First-principles data

amorphous MoO3 with 4.1 OH per nm² (a model of molybdenum's native oxide), reaction C3H9OSi* + H2 → C3H10OSi + H* at a full inhibitor layer of (dimethylamino)trimethylsilane (bound by SiMe3(NMe2) + H* → SiC3H9* + C2H7N; 2.7 per nm²), 1.46 nm² cell, gas at 10 Pa | transition-state theory on r²SCAN+rVV10 (remark: this method missed its lab check on layers' densities and losses; a higher saddle may lie on the way; one patch of a glass that a learned potential made) | Arrhenius activation energy of the reaction from the adsorbed state (250 °C) 1.29 eV | log10 of the prefactor of the reaction from the adsorbed state in s⁻¹ (250 °C) 11.2 | log10 of the rate constant of the reaction from the adsorbed state in s⁻¹ (250 °C) -1.2 | log10 of the reverse rate constant in s⁻¹ (250 °C) 7.5 | log10 of the reaction probability per collision (250 °C) -15.7
reaction ring-C6* → chain-C6* on Al/Co-terminated CoAl(110), chain-C6: a chain of bare carbon atoms, ring-C6: a ring of bare carbon atoms | rev-vdW-DF2 (remark: this method missed its lab check) | activation barrier from the adsorbed reactant 0.76 eV